a free-standing (001) film of 6 cation layers cut from tetragonal (P42/nmc) HfO2 (indexed on a 3.6 × 3.6 × 5.2 Å cell, with 1 × (3 O replaced by 2 N) on each face per 25 Å² cell) was studied in one-shot HSE06 on r²SCAN+rVV10 orbitals and geometries (remark: not checked against measurements), where its bulk energy of the parent phase with respect to monoclinic P21/c bulk equals 155.5 meV per cation.
Within PBEsol on r²SCAN+rVV10 geometries, a free-standing (101) slab of nonpolar orthorhombic (Pbcn) Hf0.5Zr0.5O2 with 3 cation layers (indexed on a 4.9 × 5.7 × 5.2 Å cell, Hf and Zr in alternate planes, bare) (remark: not checked against measurements) is found to have a bulk energy of the parent phase with respect to monoclinic P21/c bulk of 146.2 meV per cation.
an unsupported 8-cation-layer ZrO2 (001) slab cleaved from the tetragonal P42/nmc phase (indexed on a 3.6 × 3.6 × 5.2 Å cell, with 2 H2O taken up on each face per 26 Å² cell) was studied in r²SCAN on r²SCAN+rVV10 geometries (remark: not checked against measurements), where its bulk energy of the parent phase with respect to monoclinic P21/c bulk equals 79.8 meV per cation.